First-principles data

formula & symmetry & method & remark & alloy formation enthalpy from the R$\bar{3}$m parent compounds Ta$_{2}$Mo$_{2}$O$_{11}$ and Ta$_{2}$W$_{2}$O$_{11}$ [meV per atom] \\
\hline
rhombohedral WMoTa$_{2}$O$_{11}$ & R3m & DFT (r2SCAN) & doubtful: it includes the strain energy of another functional's geometry & 0.226 \\